Computed values

a proton bound to O at the 180° domain wall on (10-10) in wurtzite ZnO, the zigzag inversion boundary IDB*, charge +1, one defect per 101 Å² of wall, wall moving held flat
functional: HSE06 on r²SCAN+rVV10 geometries
remark: not checked against measurements
domain-wall propagation barrier in the absence of the defect, at equal wall area: 1.474 eV